Relaxed structures from a DFT study of Ni on Ga's site at the perfect basal screw dislocation in GaN (P63mc)

They can include metastable forms and reference structures, such as a clean host or a free molecule. Learned potentials proposed many of the starting structures, and made any amorphous part.

The defect in the dipole's cell (Ga287N288Ni, charge +2, net moment 1 μB), relaxed in r2SCAN:
576
Lattice="16.6421 -15.5336 1.5917 16.5744 15.5336 -1.592 0 0 12.7345" pbc="T T T"
N 23.272 7.432 -0.722
Ga 10.374 8.061 -0.598
N 12.215 7.441 -0.462
Ga 21.436 8.096 -0.54
N 21.437 10.044 -0.505
Ga 12.221 10.651 -0.456
N 21.435 4.863 -0.446
Ga 12.224 5.49 -0.414
N 17.744 7.453 -0.423
Ga 15.902 8.087 -0.399
N 15.903 10.037 -0.388
Ga 17.741 10.681 -0.394
N 15.912 4.86 -0.325
Ga 17.743 5.507 -0.348
N 17.735 12.629 -0.312
Ga 15.9 13.263 -0.273
N 12.209 2.262 -0.193
N 17.739 2.267 -0.182
Ga 15.897 2.911 -0.169
N 15.946 -0.32 0.113
Ga 17.773 0.32 0.073
N 21.474 -0.336 0.161
Ga 12.242 0.317 0.169
Ga 23.264 0.337 0.186
N 3.858 2.276 0.218
Ga 29.754 2.916 0.212
N 17.768 -2.906 0.32
Ga 15.927 -2.271 0.291
N 12.244 -2.917 0.38
Ga 21.469 -2.295 0.431
N 10.431 -0.32 0.369
N 26.008 2.221 0.357
Ga 10.412 -2.263 0.523
N 10.4 -5.499 0.639
Ga 7.61 2.902 0.57
N 7.613 4.852 0.627
Ga 26.052 5.503 0.611
Ga 23.306 -4.882 0.709
N 23.299 -2.922 0.708
Ga 6.699 -4.838 0.924
Ga 24.226 2.906 0.948
N 24.218 4.846 0.922
Ga 24.202 8.096 0.85
N 27.023 -5.52 0.989
N 6.688 -2.888 0.959
Ga 9.445 5.481 0.978
N 9.432 7.436 0.976
Ga 27.044 -2.298 1.139
Ga 20.496 5.519 1.147
N 20.503 7.462 1.063
Ga 13.14 8.078 1.138
N 13.141 10.028 1.141
Ga 20.503 10.686 1.104
N 28.868 -2.933 1.246
Ga 4.852 -2.265 1.176
N 9.395 2.25 1.244
N 13.151 4.856 1.2
N 18.666 4.87 1.249
N 14.98 7.449 1.192
Ga 18.661 8.099 1.163
N 18.664 10.046 1.188
Ga 14.979 10.671 1.207
N 27.072 -0.351 1.323
Ga 6.642 0.354 1.323
N 20.472 2.269 1.315
Ga 14.984 5.499 1.254
N 14.975 12.621 1.303
Ga 18.656 13.27 1.289
N 4.835 -0.316 1.399
N 14.975 2.267 1.436
Ga 13.138 2.909 1.389
Ga 18.641 2.923 1.393
N 32.541 -0.321 1.491
Ga 1.153 0.329 1.5
Ga 28.877 0.313 1.468
N 15.004 -13.265 1.738
N 18.691 -0.321 1.697
Ga 15.002 0.319 1.686
Ga 20.501 0.337 1.685
Ga 18.678 -12.613 1.762
N 13.18 -0.322 1.773
N 28.815 2.26 1.789
Ga 4.793 2.926 1.85
N 18.693 -10.662 1.92
Ga 15.013 -10.029 1.924
N 15.007 -2.91 1.897
Ga 13.169 -2.27 1.944
Ga 18.69 -2.274 1.903
Ga 26.994 2.908 1.943
N 13.173 -10.674 1.984
Ga 20.53 -10.025 2.011
N 15.002 -8.081 1.993
Ga 18.689 -7.443 2.015
N 18.695 -5.49 2.002
Ga 15.004 -4.859 1.988
N 20.533 -2.903 2.023
N 24.334 -0.33 2.034
Ga 9.446 0.322 1.954
N 6.589 2.245 2.034
N 20.53 -8.074 2.111
Ga 13.164 -7.444 2.054
N 13.167 -5.498 2.066
Ga 20.533 -4.862 2.086
N 9.462 -8.087 2.219
Ga 9.47 -4.847 2.243
N 9.462 -2.9 2.156
N 26.991 4.85 2.16
Ga 6.661 5.486 2.208
Ga 24.238 -7.46 2.33
N 24.245 -5.499 2.317
Ga 24.259 -2.271 2.299
N 7.632 -5.489 2.49
Ga 7.64 -2.248 2.539
Ga 23.267 5.513 2.519
N 23.268 7.457 2.461
Ga 26.085 -4.875 2.563
N 23.185 2.263 2.633
N 10.391 4.85 2.608
Ga 10.369 8.074 2.58
Ga 21.43 8.107 2.64
N 26.074 -2.921 2.676
N 21.427 4.888 2.737
N 12.21 7.447 2.723
N 21.435 10.053 2.678
Ga 12.212 10.662 2.724
N 3.918 -2.898 2.767
N 7.69 -0.308 2.758
Ga 10.38 2.905 2.834
Ga 12.223 5.495 2.77
Ga 17.734 5.514 2.834
N 17.739 7.46 2.762
Ga 15.898 8.092 2.785
N 15.898 10.041 2.797
Ga 17.736 10.684 2.789
Ga 29.785 -2.279 2.866
Ga 26.065 0.311 2.891
Ga 21.383 2.949 2.867
N 15.905 4.864 2.86
N 17.727 12.634 2.873
Ga 15.889 13.265 2.912
N 29.787 -0.329 3.047
Ga 3.898 0.343 3.042
N 12.21 2.263 2.992
N 17.722 2.272 3.004
Ga 15.887 2.915 3.015
N 2.072 -0.315 3.068
Ga 31.614 0.322 3.097
N 17.757 -13.259 3.333
Ga 15.93 -12.617 3.344
N 15.924 -0.321 3.298
N 21.431 -0.313 3.344
Ga 17.741 0.326 3.256
Ga 23.194 0.4 3.324
Ga 12.244 0.318 3.352
N 3.857 2.278 3.402
Ga 29.753 2.916 3.386
N 15.933 -10.669 3.503
Ga 17.771 -10.026 3.517
N 17.767 -2.907 3.5
Ga 15.925 -2.271 3.473
N 26 2.25 3.522
N 21.461 -10.655 3.604
Ga 12.253 -10.028 3.598
N 17.766 -8.076 3.599
Ga 15.926 -7.443 3.584
N 15.929 -5.493 3.583
Ga 17.765 -4.859 3.582
N 12.246 -2.913 3.563
Ga 21.462 -2.273 3.614
N 10.433 -0.318 3.552
N 12.235 -8.081 3.653
Ga 21.463 -7.444 3.715
N 21.472 -5.485 3.695
Ga 12.242 -4.858 3.663
Ga 10.413 -2.261 3.705
Ga 10.4 -7.434 3.793
N 10.402 -5.489 3.822
Ga 7.61 2.904 3.753
N 7.613 4.856 3.808
Ga 26.057 5.52 3.782
N 23.3 -8.089 3.898
Ga 23.307 -4.844 3.879
N 23.302 -2.874 3.889
Ga 24.205 8.114 4.029
Ga 6.699 -4.834 4.104
N 6.689 -2.884 4.141
Ga 24.219 2.949 4.071
N 24.22 4.882 4.096
N 27.012 -5.504 4.167
Ga 9.444 5.486 4.16
N 9.429 7.444 4.156
N 20.498 7.478 4.247
Ga 27.02 -2.274 4.306
Ga 20.484 5.541 4.322
Ga 13.136 8.085 4.321
Ga 18.656 8.106 4.347
N 13.133 10.038 4.323
Ga 20.502 10.691 4.287
N 28.846 -2.92 4.427
Ga 4.853 -2.263 4.358
N 9.395 2.251 4.427
N 13.15 4.859 4.385
N 18.66 4.878 4.431
Ga 14.983 5.503 4.441
N 14.977 7.453 4.377
N 18.662 10.052 4.37
Ga 14.973 10.676 4.391
N 27.023 -0.323 4.49
Ga 6.643 0.355 4.506
N 20.454 2.286 4.502
N 14.956 12.629 4.488
Ga 18.655 13.272 4.47
N 4.837 -0.314 4.583
Ga 28.842 0.319 4.638
N 14.975 2.27 4.626
Ga 13.137 2.91 4.575
Ga 18.625 2.932 4.572
N 32.519 -0.319 4.68
Ga 1.139 0.329 4.685
N 15.003 -13.264 4.92
Ga 18.677 -12.612 4.948
N 18.659 -0.322 4.876
Ga 15 0.321 4.877
Ga 20.451 0.351 4.86
N 13.179 -0.321 4.96
N 28.813 2.265 4.964
Ga 4.793 2.927 5.033
N 18.693 -10.661 5.104
Ga 15.014 -10.029 5.107
N 15.008 -2.909 5.081
Ga 13.169 -2.268 5.129
Ga 18.682 -2.274 5.084
Ga 9.447 0.322 5.137
Ga 27.003 2.926 5.093
N 13.176 -10.673 5.166
Ga 20.53 -10.022 5.192
N 15.004 -8.081 5.176
Ga 13.167 -7.441 5.237
Ga 18.688 -7.443 5.198
N 13.168 -5.495 5.25
N 18.694 -5.489 5.185
Ga 15.005 -4.858 5.172
N 20.53 -2.901 5.204
N 6.589 2.247 5.217
N 20.53 -8.07 5.291
Ga 20.53 -4.859 5.263
N 9.463 -2.894 5.339
N 24.305 -0.297 5.344
N 26.993 4.865 5.334
N 9.465 -8.071 5.399
Ga 9.473 -4.839 5.426
Ga 6.661 5.486 5.389
Ga 24.235 -7.452 5.507
N 24.24 -5.481 5.495
Ga 24.252 -2.23 5.494
N 23.266 7.484 5.641
N 7.634 -5.475 5.673
Ga 26.081 -4.861 5.741
Ga 7.64 -2.247 5.723
Ga 23.26 5.553 5.681
N 23.174 2.355 5.757
N 10.39 4.853 5.79
Ga 10.369 8.073 5.759
Ga 21.425 8.117 5.825
N 3.918 -2.894 5.949
N 26.061 -2.903 5.86
N 7.69 -0.306 5.942
N 21.423 4.923 5.914
N 12.208 7.449 5.904
N 17.742 7.461 5.949
N 21.433 10.059 5.863
Ga 12.207 10.67 5.909
Ga 29.76 -2.275 6.048
Ga 10.38 2.906 6.017
Ga 21.37 2.998 6.025
N 15.91 4.864 6.045
Ga 12.222 5.495 5.954
Ga 17.739 5.515 6.022
Ga 15.899 8.093 5.968
N 15.899 10.043 5.977
Ga 17.738 10.686 5.972
Ga 26.025 0.34 6.068
N 17.728 12.635 6.054
Ga 15.892 13.266 6.09
N 2.072 -0.313 6.247
N 29.728 -0.322 6.241
Ga 3.898 0.343 6.223
N 12.209 2.264 6.176
N 17.732 2.272 6.197
Ga 15.891 2.915 6.204
Ga 31.582 0.32 6.286
N 17.75 -13.259 6.517
Ga 15.921 -12.62 6.53
N 15.93 -0.32 6.489
N 21.383 -0.315 6.492
Ga 12.243 0.319 6.539
Ga 17.75 0.323 6.454
Ga 23.069 0.54 6.455
N 3.856 2.278 6.584
Ga 29.734 2.912 6.573
N 15.929 -10.671 6.689
Ga 17.767 -10.028 6.701
N 12.247 -2.911 6.748
N 17.765 -2.906 6.686
Ga 15.923 -2.27 6.658
N 10.433 -0.318 6.738
N 26.024 2.274 6.682
N 21.461 -10.654 6.786
Ga 12.258 -10.024 6.778
N 12.238 -8.078 6.836
N 17.764 -8.078 6.781
Ga 15.924 -7.444 6.768
N 15.927 -5.494 6.767
Ga 12.244 -4.855 6.847
Ga 17.763 -4.86 6.766
Ga 21.444 -2.263 6.794
Ga 21.46 -7.451 6.896
N 21.469 -5.486 6.876
Ga 10.413 -2.261 6.891
Ga 7.609 2.904 6.935
Ga 10.405 -7.424 6.973
N 10.403 -5.482 7.006
N 7.612 4.857 6.991
Ga 26.082 5.547 6.959
N 23.3 -8.086 7.076
Ga 23.299 -4.87 7.059
N 23.303 -2.849 7.095
Ga 24.305 3.065 7.091
Ga 24.204 8.107 7.221
N 27.009 -5.499 7.345
Ga 6.699 -4.833 7.29
N 6.689 -2.883 7.325
N 24.232 4.944 7.256
Ga 9.444 5.483 7.343
N 9.431 7.443 7.338
N 20.504 7.474 7.438
Ga 4.853 -2.263 7.542
Ga 26.984 -2.271 7.494
Ga 20.497 5.539 7.512
Ga 13.139 8.082 7.502
Ga 18.659 8.105 7.533
N 13.138 10.035 7.498
Ga 20.503 10.691 7.474
N 28.818 -2.903 7.618
N 9.394 2.252 7.61
N 13.152 4.858 7.567
N 18.677 4.869 7.618
Ga 14.985 5.501 7.624
N 14.979 7.452 7.56
N 18.664 10.05 7.553
Ga 14.979 10.674 7.572
N 26.88 -0.31 7.741
Ga 6.643 0.355 7.689
N 20.499 2.264 7.684
N 14.968 12.625 7.666
Ga 18.656 13.272 7.653
N 4.836 -0.314 7.765
N 32.524 -0.318 7.847
Ga 28.8 0.316 7.845
N 14.976 2.269 7.811
Ga 13.138 2.91 7.758
Ga 18.642 2.921 7.76
Ga 1.142 0.329 7.862
N 14.986 -13.266 8.106
Ga 18.675 -12.613 8.13
N 13.181 -0.321 8.146
N 18.694 -0.323 8.074
Ga 15.002 0.32 8.065
Ga 20.514 0.313 8.078
N 28.784 2.258 8.159
Ga 4.792 2.926 8.216
N 18.69 -10.663 8.287
Ga 15.009 -10.032 8.292
N 15.008 -2.909 8.267
Ga 13.169 -2.269 8.314
Ga 18.679 -2.278 8.271
Ga 9.446 0.322 8.321
Ga 26.974 2.927 8.294
N 13.167 -10.677 8.353
Ga 20.528 -10.028 8.375
N 15.001 -8.083 8.36
Ga 13.164 -7.442 8.423
Ga 18.684 -7.448 8.381
N 13.167 -5.496 8.435
N 18.688 -5.495 8.369
Ga 15.004 -4.859 8.357
Ga 20.523 -4.877 8.448
N 20.522 -2.919 8.377
N 6.589 2.247 8.4
N 20.526 -8.076 8.47
N 9.463 -2.898 8.524
N 23.527 0.955 8.529
N 26.978 4.855 8.523
N 9.472 -8.057 8.581
Ga 9.472 -4.844 8.614
Ga 6.661 5.482 8.574
Ga 24.235 -7.467 8.689
N 24.238 -5.487 8.681
Ga 24.212 -2.514 8.756
N 23.363 2.247 8.805
N 23.271 7.448 8.834
N 7.632 -5.48 8.86
Ga 26.093 -4.904 8.936
Ga 7.64 -2.248 8.908
Ga 23.287 5.508 8.893
Ga 10.374 8.06 8.947
N 10.391 4.85 8.972
Ga 21.435 8.108 9.013
N 21.437 10.051 9.047
N 3.919 -2.894 9.134
N 26.058 -2.911 9.061
N 7.689 -0.307 9.126
N 21.453 4.864 9.1
Ga 12.225 5.492 9.137
N 12.214 7.444 9.087
N 17.743 7.455 9.131
Ga 12.225 10.654 9.093
Ga 29.778 -2.275 9.227
Ga 10.38 2.904 9.2
Ga 21.327 2.957 9.231
N 15.914 4.861 9.227
Ga 17.744 5.508 9.206
Ga 15.901 8.089 9.152
N 15.902 10.039 9.16
Ga 17.74 10.683 9.157
N 17.733 12.632 9.237
Ga 15.897 13.265 9.273
N 2.072 -0.313 9.426
N 29.767 -0.323 9.398
Ga 3.898 0.342 9.406
Ga 26.158 0.377 9.446
N 12.209 2.262 9.359
N 17.741 2.268 9.378
Ga 15.897 2.912 9.386
Ga 31.606 0.322 9.454
Ga 17.765 0.321 9.639
N 17.748 -13.259 9.699
Ga 15.919 -12.619 9.71
N 21.52 -0.391 9.676
N 15.941 -0.32 9.673
Ga 12.242 0.318 9.722
Ga 15.926 -2.272 9.844
N 3.856 2.277 9.767
Ga 29.737 2.915 9.757
N 15.928 -10.672 9.871
Ga 17.767 -10.03 9.885
N 12.245 -2.915 9.932
N 17.768 -2.908 9.873
N 10.432 -0.32 9.921
Ni 23.406 -0.127 9.934
N 26.01 2.255 9.922
N 21.459 -10.655 9.97
Ga 12.25 -10.028 9.967
N 12.233 -8.083 10.022
N 17.763 -8.08 9.967
Ga 15.924 -7.446 9.952
N 15.927 -5.495 9.951
Ga 12.242 -4.859 10.032
Ga 17.763 -4.862 9.952
Ga 21.434 -2.333 9.983
Ga 21.45 -7.469 10.083
N 21.449 -5.512 10.065
Ga 10.412 -2.262 10.075
Ga 7.609 2.902 10.119
Ga 10.399 -7.436 10.171
N 10.401 -5.492 10.195
N 7.613 4.854 10.176
Ga 26.042 5.48 10.158
N 23.299 -8.09 10.262
Ga 23.287 -4.944 10.282
N 23.262 -2.975 10.315
Ga 24.203 8.097 10.408
N 27.023 -5.514 10.53
Ga 6.7 -4.835 10.476
N 6.688 -2.885 10.51
Ga 24.216 2.833 10.542
N 24.201 4.786 10.459
Ga 9.447 5.477 10.529
N 9.438 7.432 10.525
N 20.507 7.456 10.614
Ga 4.852 -2.264 10.726
Ga 27.046 -2.292 10.705
N 13.153 4.856 10.75
Ga 20.506 5.519 10.709
N 14.982 7.448 10.743
Ga 13.141 8.075 10.688
Ga 18.663 8.097 10.715
N 13.144 10.026 10.688
N 18.666 10.044 10.737
Ga 20.505 10.686 10.657
N 28.865 -2.93 10.795
N 9.394 2.25 10.793
N 18.68 4.861 10.798
Ga 14.986 5.498 10.807
Ga 14.983 10.669 10.758
Ga 18.658 13.27 10.838
N 4.835 -0.315 10.948
N 27.108 -0.349 10.921
Ga 6.642 0.354 10.873
N 20.511 2.252 10.856
Ga 13.139 2.908 10.94
Ga 18.653 2.914 10.945
N 14.982 12.618 10.852
N 32.531 -0.319 11.028
Ga 1.148 0.329 11.045
Ga 28.91 0.32 11.037
N 14.977 2.267 10.991
N 18.736 -0.319 11.241
Ga 15.004 0.319 11.244
Ga 20.576 0.311 11.229
N 14.989 -13.265 11.287
Ga 18.675 -12.614 11.312
N 13.182 -0.322 11.328
N 28.813 2.262 11.346
Ga 4.793 2.924 11.4
N 13.167 -10.677 11.535
N 18.69 -10.664 11.471
Ga 15.009 -10.032 11.475
N 15.001 -8.083 11.544
Ga 15.004 -4.86 11.541
N 15.008 -2.911 11.45
Ga 13.169 -2.271 11.497
Ga 18.688 -2.275 11.457
Ga 9.445 0.321 11.505
Ga 26.997 2.911 11.529
Ga 20.528 -10.031 11.563
Ga 13.164 -7.445 11.607
Ga 18.684 -7.449 11.567
N 13.167 -5.499 11.618
N 18.687 -5.497 11.555
Ga 20.523 -4.879 11.644
N 20.521 -2.921 11.583
N 24.411 -0.434 11.623
N 6.589 2.245 11.584
N 20.525 -8.081 11.663
N 9.461 -2.9 11.708
N 26.983 4.847 11.716
N 9.456 -8.103 11.769
Ga 9.47 -4.846 11.798
Ga 6.661 5.479 11.761
Ga 24.241 -7.481 11.885
N 24.253 -5.522 11.876
Ga 24.292 -2.353 11.894
N 7.632 -5.489 12.043
Ga 26.1 -4.905 12.122
Ga 7.639 -2.248 12.092
Ga 23.274 5.483 12.075
N 26.107 -2.959 12.237
N 23.216 2.215 12.202
N 10.391 4.848 12.159
N 3.92 -2.898 12.318
N 7.688 -0.308 12.31
Ga 29.794 -2.284 12.418
Ga 10.38 2.903 12.384
Ga 21.412 2.922 12.429
Ga 26.105 0.277 12.505
N 2.074 -0.315 12.612
N 29.81 -0.334 12.603
Ga 3.9 0.341 12.591
Ga 31.631 0.321 12.65
N 17.752 -13.26 12.883
Ga 15.924 -12.619 12.892
N 15.929 -10.671 13.054
Ga 17.768 -10.029 13.069
Ga 15.925 -7.445 13.136
N 15.928 -5.495 13.135
Ga 17.764 -4.86 13.136
N 21.46 -10.658 13.155
Ga 12.249 -10.03 13.15
N 12.233 -8.085 13.204
N 17.764 -8.079 13.152
N 21.468 -5.5 13.248
Ga 12.24 -4.862 13.214
Ga 21.461 -7.457 13.268
Ga 10.395 -7.447 13.346
N 23.299 -8.098 13.452
